Simulation summary

Crystal & Case & Theory & Remark & ΔΔE_ads vs. clean surface (positive = weaker binding) [eV] \\
\hline
CHOH_ad on the ruthenium (0001) facet already bearing Cp ligands at a surface density of 1.9 nm⁻² & periodic surface cell of 1.59 square nanometres & RPBE//rev-vdW-DF2 & the same calculation in rev-vdW-DF2 missed its lab check on clean surfaces; an adsorbed state may be short-lived; the clean surface's cell may differ in width & 0.17 \\
Co(tmeda)Cl2 adsorbed on Co/Si-terminated CoSi(100) precovered with 14.1 Si per nm² & 1.56 nm² cell, tmeda: tetramethylethylenediamine & rev-vdW-DF2 & this method missed its lab check on clean surfaces; the surface itself rearranges; an adsorbed state may be short-lived; it binds differently on the clean surface & 1.41 \\
adsorbed H2 on NiAl(110) (mixed Al/Ni termination, Cl precoverage 7.5 nm⁻²) & periodic surface cell of 0.94 square nanometres & rev-vdW-DF2 & this method missed its lab check on clean surfaces; it binds differently on the clean surface & -0.16 \\
MoCl4 adsorbed on C2H5-precovered Mo(110) with 3.6 C2H5 per nm² & periodic surface cell of 1.12 square nanometres & RPBE//rev-vdW-DF2 & the same calculation in rev-vdW-DF2 missed its lab check on clean surfaces; it may split as it lands; an adsorbed state may be short-lived & 1.58 \\
N2H4 adsorbed on the Ir(111) surface with 3.1 preadsorbed acetylacetonate ligands per nm² & 1.61 nm² cell, acac: acetylacetonate & optB88-vdW//rev-vdW-DF2 & the same calculation in rev-vdW-DF2 missed its lab check on clean surfaces; the layer rearranges into a higher form than its reference, and a lower one may exist; the layer has a lower arrangement that the search missed; the search may have missed a lower arrangement of the layer; the clean surface's cell may differ in width & 0.19 \\
Ti(N(CH3)2)4 adsorbed on Si-terminated C54-TiSi2(111) precovered with 17.6 Ti per nm² & 1.82 nm² cell & r²SCAN+rVV10//rev-vdW-DF2 & the same calculation in rev-vdW-DF2 missed its lab check on clean surfaces; the program warned about an electronic state; it binds differently on the clean surface & -1.56 \\
atomic Si adsorbed on Si-terminated CoSi2(111) precovered with 16.1 Si per nm² & 1.49 nm² cell & r²SCAN+rVV10//rev-vdW-DF2 & the same calculation in rev-vdW-DF2 missed its lab check on clean surfaces; the clean surface's cell may differ in width & 0.51 \\
MoO2Br2 on Si-terminated tetragonal MoSi2(112) with 12.1 preadsorbed O atoms per nm² & periodic surface cell of 1.24 square nanometres & RPBE//rev-vdW-DF2 & the same calculation in rev-vdW-DF2 missed its lab check on clean surfaces; the surface itself rearranges; the layer rearranges into a higher form than its reference, and a lower one may exist; it may split as it lands; an adsorbed state may be short-lived; the layer has a lower arrangement that the search missed; may include a further rebuilding of the surface; it binds differently on the clean surface & 0.77 \\
Al(CH3)2Cl adsorbed on Al-terminated θ-CuAl2(001) precovered with 2.2 acac per nm² & 1.83 nm² cell, acac: acetylacetonate & r²SCAN+rVV10//rev-vdW-DF2 & the same calculation in rev-vdW-DF2 missed its lab check on clean surfaces; the surface itself rearranges; the layer has a lower arrangement that the search missed; the clean surface's cell may differ in width; it binds differently on the clean surface & -0.12 \\
Ni(tmeda)Cl2 adsorbed on Ni/Si-terminated NiSi(111) precovered with 2.6 H per nm² & 1.54 nm² cell, tmeda: tetramethylethylenediamine & rev-vdW-DF2 & this method missed its lab check on clean surfaces; an adsorbed state may be short-lived; it may split as it lands; it binds differently on the clean surface & 0.39 \\
atomic Si adsorbed on Rh(111) precovered with 10.2 Si per nm² & 1.57 nm² cell & rev-vdW-DF2 & this method missed its lab check on clean surfaces; the surface itself rearranges; an adsorbed state may be short-lived; the clean surface's cell may differ in width & 0.78 \\